formula & space group & system & functional & remark & DOS within ~0.4 eV of E$_F$ [states/eV per atom] \\
\hline
NbMoO4 & I-4m2 & neutral Mo-on-Nb antisite, 30-atom cell & WC & - & 0.301 \\
YAl$_4$Sn & F-43m & neutral antisite Y on the Sn sublattice (Y$_{\mathrm{Sn}}$), 48-site supercell & r²SCAN & - & 0.519 \\
MgCdCu2O4 & Cmmm & - & r²SCAN & doubtful: a missing or small moment may come from starting with too little spin, or none & 0.391 \\
La$_3$Se$_2$S & P-3m1 & I-on-S substitution (I$_{\mathrm{S}}$), 1 out of 4 & r²SCAN & - & 0.577 \\